Calculated properties

| Crystal | Space group | System | Functional | Remark | Mean size of an atom's magnetic moment [μB] | Largest size of an atom's magnetic moment [μB] |
|---|---|---|---|---|---|---|
| FeSi2 | P4/mmm | randomly placed Fe atoms on Si sites, 6.2 per 100 lattice sites, or 9% of the Si sites, begun with parallel moments | r²SCAN on PBEsol geometries | this functional tends to overestimate metals' moments | 0.24 | 2.87 |
| Co80Si20 (amorphous) | - | melt-quenched, begun with parallel moments | PBEsol | a learned potential made the glass | 0.94 | 1.76 |
| Al3Os2 | No. 139 | osmium atoms randomly occupying aluminum lattice sites, 10% of Al sites or 6.0 defects per 100 total sites, initial magnetic moments parallel | r²SCAN on PBEsol geometries | some moments ended antiparallel, which may not be the lowest order; this functional tends to overestimate metals' moments | 0.04 | 1.43 |
| Co | No. 194 | silicon atoms randomly occupying cobalt lattice sites, concentration of 12.0 per 100 lattice sites, magnetic moments initialized parallel | LDA on PBEsol geometries | - | 1.09 | 1.52 |
| CoSi | P213 | randomly placed Si vacancies, 12.0 per 100 lattice sites, or 24% of the Si sites, begun with parallel moments | r²SCAN on PBEsol geometries | this functional tends to overestimate metals' moments | 0.45 | 1.73 |
| CoAl (amorphous) | - | melt-quenched, begun with parallel moments | LDA on PBEsol geometries | a learned potential made the glass | 0.12 | 1.04 |
| Al3V | I4/mmm | randomly placed Al vacancies, D022 structure, 6.2 per 100 lattice sites, or 8% of the Al sites, begun with parallel moments | LDA on PBEsol geometries | a cell changed shape, which a film might not allow | 0.02 | 1.18 |